At the G0W0@ωB97X-D3(BJ)//ωB97X-D3(BJ) level, gaseous AuCl(PF3) (name: chloro(trifluorophosphine)gold) (remark: not checked against measurements) shows a binding energy of occupied level 7 (counted from the highest, with levels of like energy grouped) of 17.2 eV, a binding energy of occupied level 8 (counted from the highest, with levels of like energy grouped) of 17.7 eV, a binding energy of occupied level 9 (counted from the highest, with levels of like energy grouped) of 18.8 eV, a binding energy of occupied level 10 (counted from the highest, with levels of like energy grouped) of 20.2 eV, a binding energy of occupied level 11 (counted from the highest, with levels of like energy grouped) of 20.9 eV and a binding energy of occupied level 12 (counted from the highest, with levels of like energy grouped) of 24.0 eV.